First-principles data

With HSE06 hybrid DFT, we obtain for a Ge atom (bonded to 2 Si at 2.42 to 2.47 Å and 1 Ge at 2.45 Å; 2.1 Å from the defect's centre; 6.4 Å into the Si0.5Ge0.5 from the interface) at a Ge vacancy (charge -1; spin moment 1 μB; 7.8 Å into the Si0.5Ge0.5 from the interface) in a stack of coherently strained Si<sub>0.5</sub>Ge<sub>0.5</sub> on (001) silicon (remark: one small model of the interface) a germanium partial atomic charge (IAO scheme, ground state) of -0.17 e.
With HSE06 hybrid DFT, we obtain for a Ge atom (bonded to 3 Ge at 2.46 to 2.51 Å; 0.0 Å from the defect's centre; 0.4 Å into the Ge from the interface) at a Ge dangling bond (backed by three Ge) (charge 0; spin moment 1 μB; 0.4 Å into the Ge from the interface) in a stack of Ge(001) with an overlayer of HfO<sub>2</sub> (remark: one small model of the interface; includes a wider rearrangement of the stack) a germanium partial atomic charge (IAO scheme, ground state) of 0.10 e.